Relaxed structures from a DFT study of Mn on Al's site at the Al core of the 30° Shockley partial in AlAs (F-43m)

They can include metastable forms and reference structures, such as a clean host or a free molecule. Learned potentials proposed many of the starting structures, and made any amorphous part.

The defect in the dipole's cell (Al287As288Mn, charge +3, net moment 5 μB), relaxed in r2SCAN:
576
Lattice="21.4726 -19.6914 0.9582 20.3661 19.6914 -0.876 0 0 16.0645" pbc="T T T"
As 12.51 9.411 -0.373
Al 14.841 10.234 -0.266
Al 28.769 10.232 -0.303
As 14.862 12.708 -0.266
As 17.215 6.148 -0.199
Al 19.537 6.959 -0.161
Al 26.487 6.966 -0.192
As 19.508 9.417 -0.194
As 26.462 9.413 -0.22
Al 21.828 10.23 -0.181
As 21.828 12.688 -0.166
Al 17.202 13.512 -0.191
Al 24.143 13.503 -0.186
As 21.946 2.859 -0.059
Al 17.286 3.693 -0.122
Al 24.246 3.684 -0.067
As 24.186 6.137 -0.146
As 17.26 15.975 -0.124
As 24.164 15.96 -0.124
Al 19.602 16.811 -0.087
As 12.997 -0.458 0.129
As 19.776 -0.409 0.071
As 26.757 -0.426 0.129
Al 15.242 0.419 0.05
Al 22.084 0.406 0.073
Al 29.032 0.442 0.122
As 17.594 -3.68 0.206
As 24.582 -3.694 0.226
Al 19.904 -2.864 0.181
Al 13.016 -2.92 0.279
Al 26.9 -2.887 0.273
As 29.313 -6.99 0.398
As 31.623 -3.685 0.407
Al 10.742 -6.302 0.46
Al 31.637 -6.169 0.49
As 10.778 -3.893 0.464
As 33.91 -0.406 0.498
As 8.403 -7.02 0.591
Al 33.959 -2.912 0.634
Al 6.099 -2.902 0.698
As 6.145 -0.43 0.834
Al 3.906 0.443 0.929
As 41.264 -0.417 1.009
Al 38.972 0.425 1.08
As 4.237 2.884 1.185
Al 6.599 3.679 1.262
As 6.653 6.14 1.37
Al 34.643 3.819 1.482
As 34.603 6.248 1.492
Al 9 6.919 1.558
Al 11.344 10.243 1.615
As 9.594 -0.613 1.748
As 11.443 2.817 1.665
As 32.304 3.094 1.744
As 13.707 6.138 1.714
Al 29.948 7.022 1.705
As 29.942 9.459 1.696
Al 32.3 0.72 1.831
Al 13.765 3.678 1.792
As 27.66 6.161 1.815
Al 16.035 6.959 1.793
As 16.017 9.423 1.752
As 22.989 9.411 1.827
Al 18.345 10.234 1.809
Al 25.301 10.227 1.795
As 18.357 12.696 1.821
As 25.295 12.679 1.808
Al 20.683 13.513 1.849
As 18.461 2.867 1.911
Al 20.774 3.684 1.935
Al 27.694 3.715 1.892
As 20.706 6.14 1.858
Al 23.019 6.956 1.858
As 20.731 15.974 1.915
Al 23.055 16.805 1.909
As 25.416 2.861 1.951
Al 21.092 -15.975 2.139
As 16.316 -0.409 2.113
As 23.266 -0.42 2.095
Al 11.786 0.404 2.055
Al 18.619 0.416 2.078
Al 25.559 0.41 2.102
As 18.773 -16.805 2.176
As 21.151 -13.516 2.231
Al 23.476 -12.704 2.245
As 21.082 -3.684 2.197
Al 16.441 -2.864 2.216
Al 23.395 -2.876 2.214
As 30.221 -0.411 2.204
Al 16.556 -12.652 2.291
As 16.539 -10.207 2.322
As 23.492 -10.242 2.281
Al 18.856 -9.402 2.28
Al 25.819 -9.438 2.331
As 25.81 -6.97 2.312
As 18.825 -6.949 2.269
Al 14.183 -6.153 2.347
Al 21.142 -6.141 2.258
As 14.142 -3.698 2.308
As 28.103 -3.69 2.312
Al 28.136 -6.167 2.386
Al 9.561 -3.013 2.389
Al 30.434 -2.895 2.384
As 30.492 -10.291 2.476
Al 11.894 -9.431 2.464
As 11.88 -6.99 2.493
As 32.829 -6.962 2.523
Al 7.238 -6.207 2.609
Al 35.155 -6.115 2.665
As 7.251 -3.758 2.656
As 35.184 -3.61 2.69
Al 7.494 0.412 2.725
Al 37.571 -2.834 2.819
Mn 35.34 0.513 2.789
As 2.834 -0.423 2.945
As 37.681 -0.385 2.979
Al 0.547 0.423 2.98
As 7.82 2.82 3.257
As 35.707 2.926 3.442
Al 33.448 7.027 3.533
Al 10.19 3.584 3.607
As 10.182 6.069 3.595
As 12.511 9.411 3.644
As 31.122 6.252 3.705
Al 12.511 6.931 3.699
Al 14.837 10.249 3.737
Al 28.775 10.255 3.716
As 14.849 12.73 3.725
As 14.948 2.859 3.841
Al 31.09 3.833 3.759
As 17.211 6.141 3.817
Al 26.491 6.974 3.824
As 19.511 9.416 3.822
As 26.469 9.424 3.796
Al 21.832 10.233 3.836
As 21.84 12.693 3.849
Al 17.191 13.525 3.818
Al 24.159 13.513 3.83
As 28.854 2.897 3.912
Al 17.277 3.682 3.898
Al 24.248 3.69 3.949
As 24.19 6.142 3.87
Al 19.535 6.957 3.857
As 17.234 15.99 3.868
As 24.211 15.976 3.891
Al 19.575 16.814 3.922
As 21.951 2.862 3.957
As 22.229 -16.809 4.138
As 19.807 -0.413 4.084
As 26.724 -0.428 4.139
Al 15.09 0.413 4.087
Al 22.102 0.41 4.089
Al 28.982 0.461 4.145
Al 24.561 -15.984 4.159
Al 17.632 -15.935 4.193
Al 20.007 -12.677 4.247
As 17.611 -3.687 4.221
As 24.578 -3.694 4.243
Al 19.916 -2.867 4.198
As 12.752 -0.425 4.191
As 17.689 -13.484 4.282
As 24.628 -13.525 4.256
Al 26.961 -12.719 4.327
As 20.01 -10.222 4.285
Al 15.382 -9.408 4.345
Al 22.331 -9.416 4.286
As 15.356 -6.961 4.339
As 22.308 -6.958 4.274
Al 24.63 -6.157 4.306
Al 17.666 -6.14 4.28
Al 12.958 -2.877 4.3
Al 26.895 -2.888 4.292
As 26.989 -10.253 4.351
As 13.071 -10.233 4.437
As 29.328 -6.972 4.416
As 31.67 -3.641 4.433
Al 29.323 -9.453 4.46
Al 10.687 -6.137 4.486
Al 31.654 -6.139 4.506
As 10.644 -3.651 4.495
As 8.394 -6.99 4.609
Al 6.172 -2.903 4.71
Al 34.019 -2.856 4.734
As 6.428 -0.437 4.804
As 34.218 -0.38 4.923
Al 4.087 0.411 4.919
As 41.172 -0.412 5.021
Al 38.876 0.433 5.005
As 4.267 2.867 5.194
Al 6.617 3.67 5.262
Al 34.612 3.83 5.438
As 6.662 6.134 5.375
As 34.592 6.255 5.531
Al 9.004 6.921 5.566
Al 11.343 10.243 5.63
Al 32.237 0.662 5.678
As 11.401 2.788 5.707
As 32.291 3.048 5.741
As 13.696 6.12 5.734
Al 29.946 7.028 5.725
As 29.941 9.463 5.712
Al 13.743 3.654 5.818
As 27.658 6.165 5.833
Al 16.026 6.955 5.805
As 16.01 9.424 5.758
As 22.989 9.408 5.843
Al 18.34 10.235 5.82
Al 25.301 10.222 5.813
As 18.352 12.701 5.826
As 25.291 12.673 5.83
As 18.467 2.867 5.924
Al 27.685 3.72 5.914
As 20.709 6.139 5.874
Al 23.021 6.955 5.875
Al 20.681 13.516 5.857
As 20.729 15.979 5.914
Al 23.055 16.811 5.908
As 25.411 2.861 5.971
Al 20.779 3.685 5.951
As 16.333 -0.415 6.067
As 23.26 -0.42 6.122
Al 18.629 0.415 6.064
Al 25.552 0.411 6.128
As 18.756 -16.807 6.171
Al 21.078 -15.975 6.15
As 21.144 -13.517 6.245
As 21.082 -3.685 6.221
Al 16.441 -2.869 6.216
Al 23.395 -2.876 6.234
As 30.173 -0.415 6.195
Al 16.55 -12.654 6.306
Al 23.469 -12.699 6.262
As 16.536 -10.209 6.347
As 23.49 -10.239 6.297
Al 18.854 -9.403 6.299
Al 25.819 -9.436 6.349
As 25.81 -6.97 6.328
As 18.824 -6.949 6.292
Al 14.186 -6.159 6.348
Al 21.141 -6.142 6.278
As 14.142 -3.706 6.285
As 28.103 -3.693 6.329
Al 11.662 0.39 6.274
Al 11.895 -9.436 6.446
As 11.882 -6.997 6.439
Al 28.137 -6.168 6.403
Al 30.43 -2.891 6.392
As 30.493 -10.29 6.489
As 32.832 -6.962 6.539
Al 7.235 -6.22 6.643
Al 9.536 -3.011 6.628
Al 35.17 -6.159 6.695
As 7.231 -3.775 6.713
As 35.215 -3.678 6.738
Al 37.575 -2.876 6.845
As 2.842 -0.412 6.887
Al 0.542 0.427 6.939
Al 7.368 0.436 6.945
As 37.73 -0.407 7.021
Al 35.471 0.5 6.982
As 9.542 -0.606 7.249
As 7.783 2.855 7.293
As 35.68 2.917 7.417
Al 10.168 3.603 7.636
As 10.174 6.082 7.612
Al 33.436 7.052 7.557
As 31.123 6.242 7.72
Al 12.507 6.934 7.715
As 12.511 9.412 7.659
Al 28.772 10.228 7.742
Al 31.091 3.819 7.76
As 17.215 6.15 7.828
Al 26.489 6.966 7.848
As 19.508 9.418 7.834
As 26.463 9.413 7.816
Al 14.843 10.233 7.758
Al 21.827 10.231 7.85
As 14.864 12.707 7.753
Al 17.201 13.518 7.835
Al 24.142 13.502 7.845
As 14.971 2.861 7.854
As 28.854 2.898 7.929
Al 17.287 3.694 7.909
As 24.187 6.137 7.89
Al 19.537 6.96 7.87
As 21.827 12.689 7.862
As 17.257 15.986 7.892
As 24.162 15.96 7.905
Al 19.599 16.812 7.938
As 21.948 2.859 7.977
Al 24.247 3.685 7.972
As 22.227 -16.81 8.142
As 19.776 -0.408 8.107
Al 15.243 0.419 8.083
Al 22.084 0.407 8.112
Al 17.64 -15.961 8.196
Al 24.564 -15.987 8.162
As 17.594 -3.68 8.239
Al 19.903 -2.864 8.214
As 12.997 -0.458 8.162
As 26.731 -0.429 8.158
Al 28.987 0.464 8.166
As 17.678 -13.507 8.296
As 24.629 -13.527 8.262
Al 19.999 -12.689 8.262
Al 26.966 -12.729 8.337
As 20.007 -10.232 8.301
Al 22.329 -9.422 8.304
As 22.31 -6.962 8.291
Al 24.632 -6.158 8.323
Al 17.655 -6.135 8.298
As 24.582 -3.695 8.259
Al 13.016 -2.92 8.313
Al 26.9 -2.889 8.31
As 26.992 -10.259 8.365
Al 15.371 -9.401 8.363
As 15.34 -6.951 8.36
As 29.332 -6.971 8.432
As 31.679 -3.633 8.444
As 13.05 -10.2 8.46
Al 29.325 -9.454 8.476
Al 10.743 -6.303 8.496
Al 31.66 -6.136 8.522
As 10.778 -3.895 8.499
As 8.404 -7.023 8.629
Al 6.098 -2.902 8.728
Al 34.043 -2.889 8.749
As 6.142 -0.431 8.863
As 34.281 -0.401 8.974
As 41.232 -0.413 9.031
Al 3.903 0.443 8.955
Al 38.935 0.433 9.054
As 4.237 2.883 9.216
Al 6.599 3.679 9.293
As 6.653 6.14 9.402
Al 34.606 3.801 9.466
As 34.597 6.23 9.531
Al 8.999 6.919 9.589
Al 11.342 10.241 9.646
Al 32.267 0.662 9.682
As 11.442 2.817 9.697
As 13.707 6.136 9.745
As 29.947 9.438 9.739
As 9.592 -0.613 9.78
As 32.288 3.04 9.753
Al 13.765 3.677 9.824
Al 16.036 6.956 9.822
Al 29.961 6.996 9.76
As 16.017 9.419 9.779
Al 18.344 10.233 9.837
Al 25.299 10.227 9.829
As 18.356 12.697 9.846
As 25.293 12.679 9.84
As 18.461 2.868 9.943
Al 27.698 3.714 9.942
As 20.705 6.14 9.89
As 27.663 6.159 9.855
Al 23.018 6.957 9.892
As 22.987 9.411 9.859
Al 20.683 13.513 9.877
As 20.731 15.975 9.941
Al 23.055 16.805 9.938
As 25.421 2.858 9.991
Al 20.775 3.685 9.97
As 16.316 -0.409 10.147
As 23.273 -0.42 10.134
Al 11.785 0.403 10.088
Al 18.619 0.416 10.112
As 18.756 -16.806 10.19
Al 21.084 -15.978 10.163
As 21.081 -3.686 10.23
Al 16.441 -2.865 10.25
Al 23.394 -2.877 10.248
As 30.204 -0.419 10.197
Al 25.569 0.408 10.153
As 21.144 -13.52 10.26
Al 16.55 -12.664 10.32
Al 23.472 -12.706 10.276
As 23.491 -10.244 10.313
Al 18.852 -9.408 10.312
As 18.823 -6.954 10.301
As 25.812 -6.971 10.343
Al 21.139 -6.143 10.291
As 14.142 -3.7 10.341
As 28.111 -3.693 10.346
As 16.535 -10.218 10.356
Al 25.819 -9.438 10.363
Al 14.182 -6.156 10.382
Al 28.139 -6.167 10.419
Al 9.56 -3.013 10.422
Al 30.443 -2.894 10.411
As 30.492 -10.291 10.508
Al 11.893 -9.436 10.504
As 11.879 -6.995 10.53
As 32.832 -6.963 10.556
Al 7.237 -6.207 10.643
Al 35.173 -6.174 10.713
As 7.249 -3.757 10.689
As 35.226 -3.695 10.758
Al 7.492 0.412 10.754
Al 37.582 -2.883 10.864
As 2.829 -0.422 10.969
As 37.758 -0.413 11.043
Al 0.543 0.426 10.997
Al 35.503 0.499 11.029
As 7.818 2.819 11.288
As 35.682 2.921 11.45
Al 10.189 3.582 11.638
As 10.181 6.066 11.626
Al 33.445 7.005 11.574
Al 12.51 6.927 11.731
As 12.51 9.405 11.675
Al 28.776 10.25 11.749
Al 31.13 3.738 11.834
As 17.209 6.141 11.849
As 31.14 6.178 11.751
As 26.468 9.422 11.83
Al 14.843 10.223 11.775
As 14.864 12.694 11.771
As 14.947 2.859 11.873
Al 17.275 3.682 11.93
As 24.19 6.141 11.904
Al 19.533 6.957 11.888
Al 26.491 6.972 11.862
As 19.508 9.417 11.853
Al 21.829 10.234 11.867
As 21.838 12.695 11.88
Al 17.199 13.507 11.854
Al 24.157 13.514 11.861
As 17.251 15.974 11.913
As 24.209 15.977 11.922
As 21.954 2.862 11.991
As 28.868 2.881 11.955
Al 24.252 3.688 11.986
Al 19.59 16.803 11.959
As 19.809 -0.413 12.118
Al 15.088 0.412 12.119
Al 22.106 0.409 12.125
As 22.223 -16.808 12.163
Al 17.64 -15.958 12.221
Al 24.558 -15.984 12.188
Al 19.915 -2.868 12.23
As 12.75 -0.425 12.224
As 26.77 -0.426 12.179
Al 29.05 0.452 12.2
As 17.679 -13.505 12.314
As 24.626 -13.525 12.286
Al 20.001 -12.688 12.278
As 20.004 -10.231 12.316
Al 22.327 -9.421 12.318
As 22.307 -6.961 12.306
Al 24.629 -6.158 12.337
Al 17.664 -6.144 12.312
As 17.61 -3.69 12.254
As 24.579 -3.695 12.272
Al 12.957 -2.878 12.332
Al 26.897 -2.888 12.322
Al 26.961 -12.719 12.358
As 26.991 -10.252 12.383
Al 15.379 -9.419 12.378
As 15.354 -6.969 12.372
As 29.335 -6.968 12.447
As 13.07 -10.252 12.473
Al 29.325 -9.451 12.492
Al 10.685 -6.137 12.518
Al 31.663 -6.127 12.539
As 10.642 -3.651 12.527
As 31.692 -3.623 12.468
As 8.393 -6.993 12.641
Al 6.169 -2.901 12.741
Al 34.072 -2.882 12.768
As 6.426 -0.435 12.834
Al 4.085 0.412 12.946
As 34.342 -0.407 12.985
As 41.212 -0.423 13.056
Al 38.935 0.431 13.084
As 4.264 2.867 13.223
Al 6.615 3.668 13.292
As 6.66 6.132 13.406
Al 34.594 3.786 13.522
As 34.601 6.219 13.562
Al 9.002 6.918 13.598
As 11.399 2.788 13.738
As 29.944 9.448 13.738
Al 11.341 10.237 13.66
As 32.322 2.923 13.831
As 13.695 6.119 13.767
Al 16.027 6.949 13.842
Al 29.955 7.009 13.751
As 16.011 9.416 13.801
Al 25.298 10.224 13.843
Al 13.742 3.653 13.85
As 20.706 6.14 13.905
As 27.663 6.156 13.865
Al 23.018 6.956 13.906
As 22.986 9.41 13.875
Al 18.341 10.23 13.855
As 18.356 12.694 13.865
As 25.288 12.675 13.861
Al 20.683 13.513 13.893
Al 23.058 16.81 13.943
As 18.465 2.867 13.956
As 25.42 2.857 14.004
Al 20.777 3.685 13.982
Al 27.7 3.708 13.957
As 20.734 15.975 13.954
As 16.332 -0.416 14.099
Al 18.628 0.415 14.095
As 18.76 -16.807 14.209
Al 21.085 -15.975 14.183
Al 16.44 -2.87 14.248
As 23.276 -0.42 14.153
As 30.254 -0.421 14.235
Al 25.575 0.406 14.159
Al 32.491 0.516 14.248
As 21.143 -13.518 14.277
Al 16.552 -12.668 14.344
Al 23.468 -12.7 14.293
As 23.488 -10.241 14.329
Al 18.853 -9.408 14.331
As 18.823 -6.954 14.323
Al 21.14 -6.144 14.309
As 14.142 -3.708 14.317
As 21.083 -3.686 14.252
Al 23.396 -2.877 14.265
Al 11.661 0.39 14.306
As 16.535 -10.22 14.379
Al 25.816 -9.439 14.38
As 25.807 -6.974 14.358
Al 14.185 -6.161 14.379
Al 28.133 -6.174 14.431
As 28.095 -3.702 14.354
Al 30.416 -2.891 14.422
As 30.491 -10.294 14.521
Al 11.894 -9.44 14.476
As 11.881 -7 14.47
As 32.828 -6.971 14.571
Al 7.232 -6.217 14.672
Al 35.173 -6.191 14.73
As 7.229 -3.772 14.744
Al 9.534 -3.009 14.66
As 35.23 -3.72 14.771
Al 37.588 -2.9 14.893
As 2.857 -0.414 14.921
Al 0.562 0.427 14.982
Al 7.365 0.437 14.977
Al 35.613 0.492 14.996
As 37.826 -0.44 15.097
As 9.54 -0.605 15.282
As 7.781 2.855 15.325
As 35.717 2.907 15.482
As 10.173 6.081 15.644
Al 33.437 7.047 15.58
Al 10.166 3.602 15.668
Al 12.507 6.933 15.748
Al 31.119 3.812 15.784
As 31.126 6.239 15.75
As 14.97 2.861 15.886
As 28.877 2.885 15.966
As 22.23 -16.809 16.177
Al 17.664 -15.958 16.25
Al 24.565 -15.988 16.194
As 17.687 -13.505 16.334
As 24.628 -13.529 16.295
Al 20.006 -12.687 16.298
As 20.009 -10.23 16.334
Al 22.33 -9.42 16.336
As 22.311 -6.961 16.323
Al 17.655 -6.135 16.329
Al 26.964 -12.734 16.369
As 26.985 -10.266 16.397
Al 15.372 -9.401 16.393
As 15.341 -6.951 16.39
Al 24.632 -6.157 16.354
As 13.052 -10.203 16.486
Al 29.317 -9.467 16.508
